First-principles data

[optB88-vdW] ZnZr2La [P4/mmm]: calculated energy band gap = 0.0 eV
[rev-vdW-DF2] PbAg2Cl4 [C2/m], on the lattice of Ag2PbBr4: calculated energy band gap = 2.6 eV
[optB88-vdW] ordered Hf0.2Zr0.8S0.6Se1.4 [P3m1], +3% uniaxial strain along [11-20], other dimensions held: calculated energy band gap = 0.4 eV
[hybrid DFT (HSE06)] ZnRu2W [Fm-3m], at 2.5 GPa: calculated energy band gap = 0.0 eV
[DFT (r2SCAN)] WMo5H6 [P-62m]: calculated energy band gap = 0.0 eV
[mBEEF] ordered In0.2Al0.8P0.2As0.8 [R3m]: calculated energy band gap = 1.4 eV
[hybrid DFT (HSE06)] BaSrLaRuO6 [R3], -1.5% uniaxial strain along [11-20] (remark: not the ground state): calculated energy band gap = 2.3 eV
[evGW0@r2SCAN] AlBN2 [R3m]: calculated energy band gap = 4.4 eV
[GW (G0W0@r2SCAN)] Cd3Zn4Se7 [R3m], -1% biaxial strain in the (0001) plane: calculated energy band gap = 1.7 eV
[hybrid DFT (HSE06)] BaPtBiO6 [P312], +1% uniaxial strain along [11-20]: calculated energy band gap = 0.0 eV
[DFT (LDA)] AuBa2Sb [Fm-3m], +1.5% biaxial strain in the (001) plane: calculated energy band gap = 0.4 eV
[hybrid DFT (HSE06)] MgBa2F6 [I4/mmm]: calculated energy band gap = 9.0 eV
[MS2] cristobalite-type BPO4, at 8 GPa: calculated energy band gap = 8.4 eV
[DD-r2SCANH] RbMgCuSe2 [P2/c], on the lattice of KMgCuSe2: calculated energy band gap = 4.1 eV
[vdW-DF3-opt1] Pb2CaTe3 [Immm]: calculated energy band gap = 1.2 eV
[DFT (LDA)] BiAuOTe [Cmme]: calculated energy band gap = 0.0 eV